{"compound": "α-quartz SiO2(0001) with 9.7 geminal silanols per nm² after 9.7 OH per nm² were exchanged for Cl", "system": "one impact of a neutral 25 eV Ar atom, projectile launched perpendicular to the surface, aimed to miss chlorine at height 0.7 Å by 1.93 Å and oxygen at depth 1.4 Å by 0.54 Å, 0 K substrate, negative depths lie above the highest host atom", "method": "r2SCAN molecular dynamics", "remark": "the total energy wasn't well conserved; one trajectory, not a mean", "kinetic energy of the impinging particle at a simulation time of 39.6 fs [eV]": 9.57, "kinetic energy of the impinging particle at a simulation time of 116.7 fs [eV]": 1.65, "kinetic energy of the impinging particle at a simulation time of 228.9 fs [eV]": 0.07, "kinetic energy of the impinging particle at a simulation time of 354.8 fs [eV]": 0.18, "kinetic energy of the impinging particle at a simulation time of 518.5 fs [eV]": 0.07}
{"compound": "bromellite (beryllia)", "system": "interstitial Zn (Zn_i) diffusion, path: the lowest for long-range travel within one plane, charge 0", "method": "PBEsol", "remark": "not checked against measurements", "diffusion energy barrier [eV]": 1.12}
{"compound": "AlH3(N(CH3)3) adsorbed on Al/Sc-terminated Al3Sc(111) precovered with 2.5 acac per nm²", "system": "2.03 nm² cell, acac: acetylacetonate", "method": "r2SCAN+rVV10//rev-vdW-DF2", "remark": "the same calculation in rev-vdW-DF2 missed its lab check on clean surfaces; it may split as it lands; an adsorbed state may be short-lived; the clean surface's cell may differ in width", "weakening of adsorption relative to the clean surface (positive if weaker) [eV]": 0.74}
{"compound": "SiO2 on the polar planes of GaN", "system": "O atom (bonded to 2 Si at 1.61 Å with an angle of 173°; 3.1 Å from the defect's centre; 2.5 Å into the amorphous SiO2 from the interface at the Ga face (0001) of GaN) at a Ga dangling bond (backed by three N) with added F (charge 0; at the interface at the Ga face (0001) of GaN) in a stack", "method": "HSE06", "remark": "one small model of the interface", "oxygen partial atomic charge (IAO scheme, ground state) [e]": -0.92}
{"compound": "a-GaZnO (Ga:Zn = 2:1)", "system": "O atom (bonded to 3 Ga at 1.83 to 1.98 Å), defect-free, melt-quenched sample 8", "method": "r2SCAN with semicore states", "remark": "such values missed their lab check; a learned potential made the glass", "¹⁷O NMR quadrupolar coupling parameter C_Q [MHz]": 4.42}
{"compound": "bare W(110)", "system": "surface W atom (bonded to 10 W, and to Cl of the adsorbate; level with the adsorbate-free surface's top heavy atom; one of 4 alike) beside the adsorbed product of the step BCl3 → BCl2* + Cl*, coverage 0.88 per nm²", "method": "r2SCAN ΔSCF on r2SCAN+rVV10 geometries", "remark": "its lab check passed, but had no case like this; the product may have lower forms", "W 4f7/2 binding energy (referenced to the Fermi level, calibrated to one measured line) [eV]": 31.24, "W 4f7/2 core-level shift with respect to the substrate line [eV]": -0.15, "W 4f7/2 initial-state shift vs. the substrate line [eV]": 0.05, "final-state (screening) contribution to the W 4f7/2 binding energy shift from the substrate line [eV]": -0.20}
{"compound": "alpha-Al2O3", "space_group": "R-3c", "system": "Ge on Al's site next to N on O's site, charge -1, spin 1/2, about C1 symmetry, nucleus: Al with 6 O at 1.84 to 2.00 Å, 3.42 Å from the atom with the most spin", "method": "DD-PBE0 on HSE06 geometries", "remark": "this charge is never the stable one; the isotropic part lacks core polarization", "isotropic hyperfine parameter a for ²⁷Al [MHz]": 12.4, "axial part b of the aluminum-27 hyperfine interaction (A∥ = A_iso + 2b) [MHz]": 1.21}
{"compound": "an O vacancy with added N near the interface of amorphous HfO2 on amorphous SiO2", "system": "5.5 Å into the amorphous HfO2 from interface 1", "method": "HSE06", "remark": "one site in one model; this method missed its lab check", "Fermi contact coupling of 17O at the atom carrying the most spin, charge state +2 [MHz]": -42.9}
{"compound": "RhH(CO)4 adsorbed on Rh(111) already carrying 6.0 CO adsorbates per square nanometre", "system": "1.01 nm² of surface per periodic cell", "method": "RPBE//rev-vdW-DF2", "remark": "the same calculation in rev-vdW-DF2 missed its lab check on clean surfaces; a ligand is bound by another atom than usual; an adsorbed state may be short-lived; it may split as it lands; a bond is so stretched that an adsorbate may be little more than its pieces; it binds differently on the clean surface", "weakening of adsorption relative to the clean surface (positive if weaker) [eV]": 0.96}
{"compound": "the third intermediate in the aqueous cleavage of the Si-O bond of SiF3-OSn(OH)3 (a cluster model of a silicate of Sn) by water (helped by H3PO4)", "system": "3 further explicit waters, etchant at 1 mol/L, associative path; at this point: adduct", "method": "ωB97M-V/SMD//B3LYP-D4", "WBI(Si–O_leaving)": 0.60, "intrinsic atomic orbital partial charge on the central silicon atom [e]": 2.01, "partial charge on the leaving oxygen from intrinsic atomic orbital analysis [e]": -0.85}
{"compound": "Mg at the Σ9 (114)[1-10] symmetric tilt grain boundary in fcc Cu", "system": "substituting for Cu, 0.92 solute atoms per nm²", "method": "r²SCAN", "remark": "a lower structure may exist", "minimum Mg-Cu distance [angstrom]": 2.61, "net atomic charge of the Mg solute from Bader analysis [e]": 1.60, "GB expansion along the plane normal, referenced to the clean GB [angstrom]": 0.04}
{"compound": "amorphous CaMgSi2O6", "system": "reaction Ca-O + HF → Ca-F + H-O of one molecule with one Ca-O bond, at one 2.36 Å bond picked as typical, with the attacked Ca bonded to 6 O, and the leaving O to 1 Si, 1 Mg and 1 Ca at angles of 104° and 129° to the bond", "method": "transition-state theory on r2SCAN+rVV10", "remark": "not checked against measurements; a learned potential made the glass; other bonds change too; the search is unsure in glasses with a metal; rough, as the saddle's unstable mode wasn't resolved; the attacked bond doesn't fully break; no tunnelling or back reaction", "common logarithm of the rate constant in s⁻¹ at T = 400 °C, given a molecule neighboring the bond": 6.4, "log₁₀ of the pseudo-first-order rate constant per bond in s⁻¹, in equilibrium with gas at 1 bar and 400 °C": 3.6, "common logarithm of the rate constant in s⁻¹ at T = 900 °C, given a molecule neighboring the bond": 9.1, "log₁₀ of the pseudo-first-order rate constant per bond in s⁻¹, in equilibrium with gas at 1 bar and 900 °C": 4.2}
{"compound": "the reaction Ir(CH2CHCH2)3* → Ir(CH2CHCH2)2(CH2CHCH)* + H* on Ir(100)", "method": "r2SCAN+rVV10//rev-vdW-DF2", "remark": "the same calculation in rev-vdW-DF2 missed its lab check", "activation energy from the adsorbed reactant [eV]": 0.54, "ETS relative to the gas-phase reactant [eV]": -1.68}
{"compound": "InGaZnO4 in the amorphous state", "system": "O atom (neighbours Ga at 1.82 Å (which has 4 O), Zn at 1.97 Å (4 O), In at 2.12 Å (5 O); 4.28 Å from the defect) at an O vacancy holding one H (charge 0; as H on metal; the missing O was bonded to 1 In, 2 Ga and 1 Zn; nearest metals Ga at 1.8 Å, Zn at 2.1 Å, In at 2.3 Å, Ga at 2.4 Å and In at 3.3 Å)", "method": "r²SCAN", "remark": "not checked against measurements; a learned potential made the glass; it may ionize in a larger cell; this form is never the stable one in HSE06", "isotropic component of the ¹⁷O hyperfine tensor [MHz]": -57.7, "smallest-magnitude principal value of the ¹⁷O hyperfine tensor [MHz]": -48.5, "¹⁷O hyperfine tensor eigenvalue of second-largest magnitude [MHz]": -48.8, "principal value of A(¹⁷O) with the largest magnitude [MHz]": -75.7}
{"compound": "elementary step HCHO* → CH2* + O* on the Al/Cu-terminated θ-CuAl2(101) surface", "method": "RPBE//rev-vdW-DF2", "activation energy from the adsorbed reactant [eV]": 0.91, "ETS relative to the gas-phase reactant [eV]": -0.01}
{"compound": "cubic scandia", "system": "Al-for-Sc substitution, 6-fold O-coordinated Sc site, mean distance 2.12 Å, total magnetic moment 0 μB for q = 0 and 1 μB for q = -1", "method": "r2SCAN + one-dimensional multiphonon theory with HSE06 coupling", "remark": "one charge would lose its carrier to a band; from an extrapolated curve; such values missed their lab check badly, and real capture can be far faster", "σn (direct multiphonon, 300 K, q = 0) [cm²]": 1.1e-22}
{"compound": "4H-silicon carbide", "system": "complex formed by a N-for-C substitution and a Mg-for-Si substitution, 4H polytype, charge 0, spin 1/2, on the hexagonal site of C and the quasi-cubic site of Si, about C1 symmetry, nucleus: Si with 4 C at 1.85 to 1.88 Å, 1.85 Å from the atom with the most spin, mean of 2 alike", "method": "DD-PBE0 on HSE06 geometries", "remark": "the isotropic part lacks core polarization", "Fermi-contact hyperfine coupling a for silicon-29 [MHz]": 24.0, "anisotropic ²⁹Si hyperfine constant b (A∥ = a + 2b) [MHz]": -0.70}
{"compound": "3R-molybdenum disulphide", "space_group": "R3m, No. 160", "system": "Gd-for-Mo substitution", "method": "HSE06", "remark": "a charge may not be stable; not checked against measurements; 4f levels left out", "(-2/-3) charge transition level above the VBM [eV]": 1.12, "(-2/-3) charge transition level below the CBM [eV]": 0.18}
{"compound": "breaking of the Si-Si bond in Si(NH2)3-SiH3 by HF2⁻ in water (silicon-rich nitride modelled as a cluster)", "system": "3 extra explicit H2O, [etchant] = 1 M, associative alternative to the lowest pathway found", "method": "PBE0-D3(BJ)/SMD//B3LYP-D4", "remark": "this method missed its lab check", "ΔG‡(25 °C, largest rise from reactants or any earlier minimum) [kJ mol⁻¹]": 75.9}
{"compound": "Sb2Te3", "system": "recoiling Sb atom, tetradymite structure, bonded to 6 Te, 140-atom cell at 0 K, at r2SCAN+rVV10's lattice, kicked about 3° off [000-1], 49° from pointing at a bonded neighbour, on a line that passes 2.3 Å from the Sb atom 4.0 Å ahead, one trajectory after a recoil of 5.76 eV", "method": "RPBE on r2SCAN geometries", "remark": "not checked against measurements", "E_stored (relaxed defect configuration) [eV]": 2.78}
{"compound": "SiO2/relaxed Si0.75Ge0.25(001)", "system": "Ge atom (bonded to 2 Si at 2.40 to 2.45 Å and 1 Ge at 2.48 Å; 0.0 Å from the defect's centre; 1.0 Å into the Si0.75Ge0.25 from the interface) at a Ge dangling bond (backed by two Si and one Ge) (charge -1; 1.0 Å into the Si0.75Ge0.25 from the interface) in a stack", "method": "r2SCAN ΔSCF on HSE06 geometries", "remark": "atoms' shifts narrowly missed their lab check; one small model of the interface; the alloy is an ordered stand-in", "Ge 2p chemical shift relative to the same atom in the absence of the defect [eV]": -1.33}
{"compound": "the reaction Si2H6* → SiH3SiH2* + H* on Si-terminated tetragonal MoSi2(112) precovered with 7.3 O per nm²", "system": "1.24 nm² cell", "method": "harmonic transition-state theory on RPBE//rev-vdW-DF2", "remark": "the surface itself rearranges; the layer rearranges into a lower form than its reference; counts from the reactant's rearranged layer; may include a further rebuilding of the surface; a lower path may have been missed", "300 °C reverse rate constant per site at unit coverages, log10(k/s⁻¹)": 6.4}
{"compound": "cubic yttria", "space_group": "Ia-3, No. 206", "system": "Ti-for-Y substitution, Y sublattice position coordinated by 6 O atoms, mean separation 2.28 Å, total spin magnetization 1 μB (charge state +2), 0 μB (charge state +1), metastable state of the +1 defect", "method": "HISS", "remark": "the host itself traps this carrier about as well; this method missed its lab check", "(+2/+1) charge transition level above the VBM [eV]": 0.90, "(+2/+1) charge transition level below the CBM [eV]": 5.52}
{"compound": "amorphous Ga-Zn oxide (Ga:Zn = 1:1)", "system": "O atom (bonded to 2 Ga and 1 Zn; 2.51 Å from the defect) at an O vacancy holding one H (charge +1; as H on metal; the missing O was bonded to 1 Ga and 2 Zn; nearest metals Zn at 1.6 Å, Zn at 1.9 Å, Ga at 2.8 Å, Ga at 3.2 Å and Ga at 3.4 Å)", "method": "HSE06 on r2SCAN geometries", "remark": "such values missed their lab check; a learned potential made the glass; includes a lasting rearrangement of the glass", "¹⁷O NMR quadrupolar coupling parameter C_Q [MHz]": 4.58}
{"compound": "a-InGaO (In:Ga = 3:1)", "system": "O atom (bonded to 4 In; 3.00 Å from the defect) at an O vacancy (charge 0; the missing O was bonded to 4 In; nearest metals In at 1.7 Å, In at 2.3 Å, In at 2.6 Å, In at 2.7 Å and Ga at 2.9 Å)", "method": "LAK on r2SCAN geometries", "remark": "such values missed their lab check; a learned potential made the glass; it may ionize in a larger cell", "¹⁷O NMR quadrupolar coupling parameter C_Q [MHz]": 2.74}
{"compound": "V2AlC (vanadium aluminum carbide)", "space_group": "P63/mmc, No. 194", "system": "interstitial B (B_i) diffusion, in the (001) plane, along the fastest direction, B2H6 and H2 at 1 bar each, hypothetical dilute solid solution with no compound phases", "method": "r2SCAN + harmonic transition-state theory", "remark": "not checked against measurements", "log10 P (permeability in atoms/m/s, T = 100 °C)": -6.9, "log10 P (permeability in atoms/m/s, T = 400 °C)": 8.4, "log10 P (permeability in atoms/m/s, T = 800 °C)": 15.6}
{"compound": "α-AlF3(01-12) at the hexacoordinated surface site", "system": "reaction Al* + 3 F* + 2 Sn(acac)2(g) → Al vacancy + AlF(acac)2(g) + 2 SnF(acac)(g) at a top Al atom (originally bonded to 6 F), simulation cell with a 1.92 nm² cross-section parallel to the surface", "method": "ωB97M-V//r2SCAN+rVV10", "remark": "r2SCAN+rVV10 missed its lab check on which materials etch", "net reaction energy per atom removed [eV]": 4.05}
{"compound": "GaP", "space_group": "F-43m", "system": "recoiling P atom, bonded to 4 Ga, 144-atom cell at 0 K, kicked along [-0.2 -1 -0.57], 29° from pointing at a bonded neighbour, on a line that passes 1.1 Å from the Ga atom 2.1 Å ahead", "method": "r2SCAN molecular dynamics", "peak kinetic energy of the most energetic secondary recoil for a primary recoil of 6.91 eV [eV]": 2.0, "peak kinetic energy of the most energetic secondary recoil for a primary recoil of 9.95 eV [eV]": 2.9, "peak kinetic energy of the most energetic secondary recoil for a primary recoil of 11.9 eV [eV]": 3.4, "peak kinetic energy of the most energetic secondary recoil for a primary recoil of 14.3 eV [eV]": 3.9, "peak kinetic energy of the most energetic secondary recoil for a primary recoil of 17.2 eV [eV]": 4.6, "peak kinetic energy of the most energetic secondary recoil for a primary recoil of 24.8 eV [eV]": 6.1}
{"compound": "the reactant complex of the gas-phase insertion SiH(N(CH3)2)3 + SiF2 → CH3N(CH3)Si(N(CH3)2)(SiHF2)N(CH3)CH3", "system": "singlet", "method": "PBE0-D3(BJ)//ωB97X-D3(BJ)", "remark": "not checked against measurements", "H_rel (298 K, separated reactants as zero) [kJ mol⁻¹]": -69.5}
{"compound": "V2N", "space_group": "P-31m", "system": "interstitial Ti", "method": "optB86b-vdW on r2SCAN geometries", "remark": "not checked against measurements; it pushes an atom of V off its site", "Ti defect formation energy (reference: elemental bulk Ti) [eV]": 4.44}
{"compound": "hydrolysis of the Ge-Ge bond in GeH2(GeH3)-GeH3 (a cluster model of germanium) in aqueous solution", "system": "adduct-free direct route in pure H₂O, 6 explicit waters in addition to the reactants", "method": "LC-ωPBE-D3(BJ)/SMD//B3LYP-D4", "remark": "this method missed its lab check; in ωB97M-V/SMD it lies below a neighboring minimum, so is no barrier from that side", "ΔG‡(TS2, H transfer) measured from the separated reactants at 25 °C [kJ mol⁻¹]": 163.8}
{"compound": "an intermediate of the gas-phase ligand exchange ScCp2Cl + AlH3 → ScHCpCl + AlH2Cp", "system": "singlet, with both the old and the new bonds", "method": "ωB97X-D3(BJ)", "relative entropy at 298 K and 1 bar (vs. separated reactants) [J/(mol K)]": -166.1, "Sc–Al bond length (additional bond between the reactants) [angstrom]": 2.94, "bond order (Mayer) of the additional Sc···Al bonding interaction between the reactants": 0.23, "Hirshfeld fragment charge (first reactant) [e]": 0.10}